r2SCAN+rVV10 run on stack of MoS2, MoS2 and WS2 (bottom to top) in AbA BaB CbC stacking, stacking notation starts at the bottom, capitals mark anions, common in-plane lattice imposed on the layers (remark: not checked against measurements) finished: electron transfer upward from layer 1 to layer 2 = -0.05 ×10¹² cm⁻², electron transfer upward from layer 2 to layer 3 = -2.61 ×10¹² cm⁻²
r2SCAN+rVV10 run on trilayer with MoSe₂ as the bottom and middle layers, WSe₂ as the top layer and AbA BaB AcA stacking order, stacking notation starts at the bottom, capitals mark anions, common in-plane lattice imposed on the layers (remark: not checked against measurements) finished: electron transfer upward from layer 1 to layer 2 = -0.10 ×10¹² cm⁻², electron transfer upward from layer 2 to layer 3 = 0.46 ×10¹² cm⁻²